Calculated properties

At the phonons at Γ and the response to a field (r²SCAN) level, corundum-type Mg<sub>4</sub>Ta<sub>2</sub>O<sub>9</sub> (temperature: 300, bands: hse06, carriers: holes, doping: 19) shows a static relative permittivity supplied to AMSET of 11.8 and an effective polar optical phonon energy of 79 meV. At the phonons at Γ and the response to a field (r²SCAN+rVV10) level, Cs3Nb2Cl15 (P-1) (temperature: 300, bands: hse06, carriers: holes, doping: 19) shows a static relative permittivity supplied to AMSET of 6.9 and an effective polar optical phonon energy of 21 meV. According to phonons at Γ and the response to a field (r²SCAN), KTaN<sub>2</sub> (I-42d, no. 122) (temperature: 300, bands: hse06, carriers: holes, doping: 19) has a static relative permittivity supplied to AMSET of 11.5 and an effective polar optical phonon energy of 47 meV. At the phonons at Γ and the response to a field (r²SCAN) level, Na<sub>2</sub>ZrS<sub>3</sub> (C2/m, no. 12) (temperature: 300, bands: hse06, carriers: holes, doping: 19) shows a static relative permittivity supplied to AMSET of 17.3 and an effective polar optical phonon energy of 39 meV. According to phonons at Γ and the response to a field (r²SCAN), LiRhSeS (P3m1, no. 156) (temperature: 300, bands: hse06, carriers: holes, doping: 19) has a static relative permittivity supplied to AMSET of 17.9 and an effective polar optical phonon energy of 39 meV. At the phonons at Γ and the response to a field (r²SCAN+rVV10) level, Na<sub>2</sub>AuBi (Cmcm, no. 63) (temperature: 600, carriers: electrons, doping: 19) shows a static relative permittivity supplied to AMSET of 25.2 and an effective polar optical phonon energy of 15 meV. At the phonons at Γ and the response to a field (r²SCAN) level, Ca2GeO4 (Pnma) shows a static relative permittivity supplied to AMSET of 7.8 and an effective polar optical phonon energy of 61 meV. According to phonons at Γ and the response to a field (r²SCAN+rVV10), BeTe (P4/nmm) (temperature: 300, bands: hse06, carriers: holes, doping: 19) has a static relative permittivity supplied to AMSET of 8.6 and an effective polar optical phonon energy of 51 meV. At the phonons at Γ and the response to a field (PBEsol) level, Sm<sub>2</sub>O<sub>2</sub>S (P-3m1, no. 164) shows a static relative permittivity supplied to AMSET of 13.8 and an effective polar optical phonon energy of 54 meV. At the phonons at Γ and the response to a field (PBEsol) level, AgHoTe<sub>2</sub> (P-42<sub>1</sub>m, no. 113) shows a static relative permittivity supplied to AMSET of 19.3 and an effective polar optical phonon energy of 17 meV. At the phonons at Γ and the response to a field (r²SCAN) level, Li<sub>6</sub>BeO<sub>4</sub> (P4<sub>2</sub>/nmc, no. 137) (temperature: 300, bands: hse06, carriers: holes, doping: 19) shows a static relative permittivity supplied to AMSET of 7.3 and an effective polar optical phonon energy of 94 meV. At the phonons at Γ and the response to a field (r²SCAN+rVV10) level, LiSbTe<sub>2</sub> (R-3m, no. 166) (temperature: 600, carriers: holes, doping: 19) shows a static relative permittivity supplied to AMSET of 255.7 and an effective polar optical phonon energy of 24 meV. According to phonons at Γ and the response to a field (r²SCAN+rVV10), LiNbCl<sub>6</sub> (R-3, no. 148) (temperature: 300, bands: hse06, carriers: holes, doping: 19) has a static relative permittivity supplied to AMSET of 14.9 and an effective polar optical phonon energy of 36 meV. At the phonons at Γ and the response to a field (r²SCAN+rVV10) level, ZrSe2 (P-3m1) shows a static relative permittivity supplied to AMSET of 40.1 and an effective polar optical phonon energy of 30 meV. According to phonons at Γ and the response to a field (r²SCAN+rVV10), Cs<sub>2</sub>TlBiBr<sub>6</sub> (P2<sub>1</sub>/c, no. 14) (temperature: 300, bands: hse06, carriers: holes, doping: 19) has a static relative permittivity supplied to AMSET of 11.6 and an effective polar optical phonon energy of 16 meV. According to phonons at Γ and the response to a field (r²SCAN+rVV10), NaAsTe<sub>2</sub> (R-3m, no. 166) (temperature: 300, carriers: holes, doping: 19) has a static relative permittivity supplied to AMSET of 93.2 and an effective polar optical phonon energy of 22 meV. At the phonons at Γ and the response to a field (r²SCAN+rVV10) level, Mg<sub>2</sub>TeI<sub>2</sub> (R-3m, no. 166) shows a static relative permittivity supplied to AMSET of 10.6 and an effective polar optical phonon energy of 32 meV. At the phonons at Γ and the response to a field (r²SCAN) level, LaRuH<sub>5</sub> (Immm, no. 71) shows a static relative permittivity supplied to AMSET of 29.6 and an effective polar optical phonon energy of 33 meV. According to phonons at Γ and the response to a field (r²SCAN), YHS (P-6m2) (temperature: 300, bands: hse06, carriers: holes, doping: 19) has a static relative permittivity supplied to AMSET of 13.1 and an effective polar optical phonon energy of 50 meV. According to phonons at Γ and the response to a field (r²SCAN+D3), CaAlTeBr<sub>3</sub> (P3m1, no. 156) (temperature: 300, carriers: holes, doping: 19) has a static relative permittivity supplied to AMSET of 6.2 and an effective polar optical phonon energy of 25 meV. According to phonons at Γ and the response to a field (r²SCAN), CaAl2Si2-type BaMg2As2 (P-3m1) (temperature: 300, bands: hse06, carriers: electrons, doping: 19) has a static relative permittivity supplied to AMSET of 14.4 and an effective polar optical phonon energy of 25 meV. According to phonons at Γ and the response to a field (r²SCAN), spinel Sn3N4 (Fd-3m) has a static relative permittivity supplied to AMSET of 15.4 and an effective polar optical phonon energy of 78 meV. At the phonons at Γ and the response to a field (r²SCAN+rVV10) level, BeIBr (Pmm2, no. 25) (temperature: 300, carriers: holes, doping: 19) shows a static relative permittivity supplied to AMSET of 5.6 and an effective polar optical phonon energy of 55 meV.